Computed values

[r²SCAN] ScCo2B2 (space group I4/mmm), (001) surface, another cut, no spin: work function = 1.77 eV
[r²SCAN] NbPtAl (space group Cmcm), (110) face: work function = 4.16 eV
[r²SCAN] Ta3GaSi5 (space group C2), (100) face: work function = 4.26 eV
[r²SCAN] Rh5Ge3 (space group Pbam), (101) surface: work function = 4.50 eV
[r²SCAN] Ti6TaRu7 (space group R-3), (02-21) face: work function = 3.91 eV
[r²SCAN] platinum dioxide (PtO2) (space group Pa-3), (210) face: work function = 6.45 eV
[r²SCAN] YOsIr (space group Imma), (121) face: work function = 3.84 eV
[r²SCAN] NaTaPd6 (space group Pmmn), (012) face: work function = 3.98 eV
[PBEsol] TiNbAl2 (space group I4/mmm), (101) surface: work function = 3.86 eV
[r²SCAN] gamma′-Ni3Al (space group Pm-3m), (110) surface: work function = 4.31 eV
[r²SCAN] Zr4NbGe3 (space group I4/mcm), (210) face: work function = 3.92 eV
[r²SCAN] A15 Ti3Pt, (321) face: work function = 3.60 eV
[r²SCAN] Y2RuIr (space group P4/mmm), (113) face: work function = 3.32 eV
[r²SCAN] Co4Si (space group P-1), (100) face: work function = 4.77 eV
[r²SCAN+rVV10] SnNb7S16 (space group Pmma), (100) face: work function = 6.15 eV
[r²SCAN+rVV10] CaPd6Ag (space group P4/mmm), (201) face: work function = 4.29 eV
[r²SCAN] Co3GeSi5 (space group P-3m1), (0001) face, no spin: work function = 4.90 eV
[r²SCAN] PtCuAl4 (space group P4/mmm), (101) face: work function = 4.21 eV
[r²SCAN] CuGaPb2 (space group I4/mcm), (001) face: work function = 3.84 eV
[r²SCAN] CaFe2Pt (space group Cmcm), (010) surface: work function = 2.54 eV
[r²SCAN] Sc2Hf2ZrSi3 (space group Cmcm), (011) face: work function = 3.62 eV
[r²SCAN] NiSn4 (space group P3121), (10-12) face, no spin: work function = 4.39 eV
[r²SCAN] V2Re (space group P-3m1), (10-14) face: work function = 4.13 eV
[r²SCAN] Ba6PdCu (space group P-31c), (10-10) face: work function = 2.33 eV
[r²SCAN] MnGaAl2 (space group I4/mmm), (110) surface: work function = 4.10 eV
[r²SCAN] MnNiSn (space group Cmcm), (001) face: work function = 3.85 eV
[r²SCAN] MnNi5Ge3 (space group P63/mcm), (10-10) face: work function = 4.79 eV
[r²SCAN] Hf2W3Al (space group R-3m), (21-31) face: work function = 3.63 eV
[r²SCAN] Sc5O2N3 (space group C2/m), (301) face: work function = 1.44 eV
[r²SCAN] PaNi5 (space group P6/mmm), (11-21) surface: work function = 4.24 eV
[r²SCAN] TiTc (space group Pm-3m), (211) surface: work function = 3.97 eV
[r²SCAN] hexagonal tantalum disilicide, (22-43) face: work function = 4.47 eV [experiment: TaSi2 (P6222): work function = 4.71 eV (298 K)]